First-principles data

R-Nb2O5 / DFT-HSE06 / electron effective mass: 0.63 electron masses; vs lab value: Nb2O5 (α): electron mass 4 m_e (oxygen-deficient, n-type, Seebeck effect)
β-cristobalite SiO2 in I-42d, +2.4% biaxial strain in the (100) plane, other dimensions held / DFT-r2SCAN / electron effective mass: 0.56 electron masses; vs lab value: SiO2 (amorphous): electron mass 0.5 m_e (film, tunnelling effective mass, thermally grown thin oxide, Fowler-Nordheim tunnelling)
Sc2In2Al3N7 in Cm, -0.8% uniaxial strain along [010] / DFT-r2SCAN / electron effective mass: 0.87 electron masses
NaPbRhH6 in F-43m / BEEF-vdW / electron effective mass: 0.51 electron masses
C18H8N4O2 in C2/m, +2% uniaxial strain along [100] / r²SCAN+D3(BJ) (remark: doubtful) / electron effective mass: 1.44 electron masses
MgLa2HfO6 in R-3 / DFT-PBEsol (remark: doubtful: two programs disagree under PBEsol) / electron effective mass: 2.19 electron masses
K2TaNbO6 in R3m / DFT-HSE06 / electron effective mass: 0.60 electron masses
C24H22N2O4 in P-1, at 1.5 GPa / TM / electron effective mass: 1.57 electron masses
1T-HfS2 in P-3m1, -2% uniaxial strain along [0001] / DFT-r2SCAN / electron effective mass: 0.60 electron masses
ScTaO4 in P21, +4.5% shear strain between [100] and [010] / LAK (remark: doubtful) / electron effective mass: 2.99 electron masses
Mg2Hg4Se4TeS in Cm / M06-SX / electron effective mass: 0.10 electron masses
B3 BeTe, +1.2% uniaxial strain along [110] / DFT-PBEsol / electron effective mass: 0.34 electron masses
C16H6S6 in C2/c, at 1 GPa / rVV10 (remark: doubtful) / electron effective mass: 2.48 electron masses
Na3Sr3Sb2Bi in P-62m / SCAN+rVV10 / electron effective mass: 0.13 electron masses
C10H4Cl2N2S in P-1, at 1.5 GPa / rVV10 (remark: doubtful) / electron effective mass: 1.88 electron masses
CF2OS in P21/c, -2.25% biaxial strain in the (010) plane / r²SCAN+D3(BJ) / electron effective mass: 3.26 electron masses
In4Ga2Se5S in P3m1, -2.4% uniaxial strain along [1-100] / HSE06+D3 (remark: doubtful: the cell may not be fully relaxed) / electron effective mass: 0.16 electron masses
C8H6IN in P-1 / HSE06+D3 / electron effective mass: 2.84 electron masses
InN in P42/mnm / mTASK / electron effective mass: 0.06 electron masses; vs lab value: InN (phase not stated): electron mass 0.07 m_e (Γ conduction band minimum)
Cu2ZrTe3 in Imm2 / DFT-r2SCAN / electron effective mass: 0.90 electron masses
LaGaOSe2 in P4/nmm / DFT-r2SCAN / electron effective mass: 1.28 electron masses
cubic perovskite KMnCl3, at 1 GPa / DFT-HSE06 / electron effective mass: 0.34 electron masses
SrZnGe2O6 in R-3 / DFT-r2SCAN / electron effective mass: 0.38 electron masses
Al7As3Sb4 in R3 / DFT-PBEsol / electron effective mass: 0.33 electron masses
Mg6S4SeTe in Cm / r²SCAN+rVV10 / electron effective mass: 0.26 electron masses
B7N2P5 in I-4m2 / DFT-r2SCAN / electron effective mass: 0.32 electron masses
HgAl4Sb4Te in R3m / SCAN+rVV10 / electron effective mass: 0.08 electron masses
CCl3F3Sn in C2/m / DFT (LDA) (remark: doubtful) / electron effective mass: 2.42 electron masses
cubic CsPbBr3 / DFT (LDA) / electron effective mass: 0.17 electron masses
GaSbSe in Cm / r²SCAN+rVV10 (remark: doubtful) / electron effective mass: 0.56 electron masses
HgInBr4 in P-1, on the lattice of HgGaBr4 / r²SCAN+D3(BJ) / electron effective mass: 0.84 electron masses
WS2 in P-6m2, at 4.5 GPa / LDA+SOC / electron effective mass: 0.47 electron masses